{"formula": "Sr3Ga3Ge2SbO14", "sg": "P321", "xc": "r²SCAN", "m* of holes parallel to the (001) plane [m_0]": 8.5, "hole effective mass along the c axis [m_0]": 5.9}
{"formula": "La4Cu4O4SeS3", "sg": "P4mm", "xc": "r²SCAN", "m* of holes parallel to the (001) plane [m_0]": 0.80, "hole effective mass along the c axis [m_0]": 4.3}
{"formula": "HfZr2N4", "sg": "Cmcm", "xc": "r²SCAN", "hole effective mass along the c axis [m_0]": 0.37, "hole effective mass along the b axis [m_0]": 2.1, "m*h,a [m_0]": 2.7}
{"formula": "Cs2TeO3", "sg": "P321", "xc": "r²SCAN+rVV10", "m* of holes parallel to the (001) plane [m_0]": 5.9, "hole effective mass along the c axis [m_0]": 2.2}
{"formula": "Ba2TeSe2", "sg": "I4/mmm", "xc": "r²SCAN+rVV10", "m* of holes parallel to the (001) plane [m_0]": 0.52, "hole effective mass along the c axis [m_0]": 2.1}
{"formula": "Ca2BiGaO6", "sg": "P2_1/c", "xc": "r²SCAN", "hole mass 9° off the a-axis [m_0]": 3.0, "hole effective mass along the b axis [m_0]": 3.9, "effective mass of holes at 9° to the ab-plane normal [m_0]": 5.7}
{"formula": "Ag2Cu2O3", "sg": "I41/amd", "xc": "r²SCAN", "m* of holes parallel to the (001) plane [m_0]": 3.0, "hole effective mass along the c axis [m_0]": 1.9}
{"formula": "PbNbF7", "sg": "P2_1/m", "xc": "r²SCAN", "hole effective mass mh* at 6° to the [10−1] axis [m_0]": 1.5, "hole effective mass mh* at 25° to the [101] axis [m_0]": 3.9, "hole effective mass along the b axis [m_0]": 5.7}
{"formula": "C14H26N4O8S", "sg": "P1", "xc": "r²SCAN+rVV10", "hole mass mh at 8° off the b-axis [m_0]": 24}
{"formula": "MnGa2S4", "sg": "P-42m", "xc": "r²SCAN", "m* of holes parallel to the (001) plane [m_0]": 0.81, "hole effective mass along the c axis [m_0]": 2.2}
{"formula": "Pu2BrCl8", "sg": "P-1", "xc": "r²SCAN+rVV10", "effective mass of holes in the [110] direction [m_0]": 5.2, "hole effective mass mh* at 12° to the [1−10] axis [m_0]": 11}
{"formula": "SnTa2O6", "sg": "C2/m", "xc": "r²SCAN", "m* of holes at 7° from the c-axis [m_0]": 1.1, "hole effective mass along the b axis [m_0]": 2.4, "effective mass of holes at 7° to the bc-plane normal [m_0]": 4.0}
{"formula": "Na2CaMnF6", "sg": "R3", "xc": "r²SCAN+U", "m* of holes parallel to the (001) plane [m_0]": 29, "hole effective mass along the c axis [m_0]": 25}
{"formula": "SrAlCmO4", "sg": "I4mm", "xc": "r²SCAN", "m* of holes parallel to the (001) plane [m_0]": 2.0, "hole effective mass along the c axis [m_0]": 2.8}
{"formula": "Mg2MnWO6", "sg": "R3", "xc": "r²SCAN+U", "m* of holes parallel to the (001) plane [m_0]": 4.7}
{"formula": "YBiCl6", "sg": "C2", "xc": "r²SCAN+rVV10", "effective mass of holes at 19° to the bc-plane normal [m_0]": 2.1, "m* of holes at 19° from the c-axis [m_0]": 4.4, "hole effective mass along the b axis [m_0]": 5.7}
{"formula": "CsHB2P2O9", "sg": "P21/c", "xc": "r²SCAN", "hole mass 3° off the a-axis [m_0]": 14}
{"formula": "La2O2(SO4)", "sg": "C2/c", "xc": "r²SCAN", "hole effective mass along the b axis [m_0]": 1.8, "hole effective mass along the c axis [m_0]": 2.8, "effective mass of holes normal to the (100) plane [m_0]": 40}
{"formula": "BaLa2S4", "sg": "Cmcm", "xc": "r²SCAN+rVV10", "hole effective mass along the c axis [m_0]": 0.82, "m*h,a [m_0]": 6.3, "hole effective mass along the b axis [m_0]": 9.0}
{"formula": "ZnIn2SnF6", "sg": "R-3", "xc": "r²SCAN", "m* of holes parallel to the (001) plane [m_0]": 3.1, "hole effective mass along the c axis [m_0]": 0.69}
{"formula": "CdMnBr4", "sg": "P2/m", "xc": "r²SCAN+U+rVV10", "hole effective mass along the b axis [m_0]": 0.61, "m* of holes at 9° from the c-axis [m_0]": 10, "effective mass of holes at 9° to the bc-plane normal [m_0]": 14}
{"formula": "AgPtSbS3", "sg": "P2_12_12_1", "xc": "r²SCAN", "hole effective mass along the b axis [m_0]": 0.70, "hole effective mass along the c axis [m_0]": 1.0, "m*h,a [m_0]": 4.0}
{"formula": "Bi2GaSe4Cl", "sg": "C2/m", "xc": "r²SCAN+rVV10", "hole mass 6° off the a-axis [m_0]": 0.37, "hole effective mass along the b axis [m_0]": 0.42, "effective mass of holes at 6° to the ab-plane normal [m_0]": 2.0}
{"formula": "Cs2RbRuO4", "sg": "C2", "xc": "r²SCAN", "m*h,a [m_0]": 6.3, "mh* (⊥ ab plane) [m_0]": 27, "hole effective mass along the b axis [m_0]": 42}